Simulation summary

Crystal, Space group, Case, Method, Density of states within about 0.2 eV of the Fermi level [states/eV per atom]
LiCoN, Pmn2_1, "biaxial ε∥ = +3%, (010) plane", WC, 0.553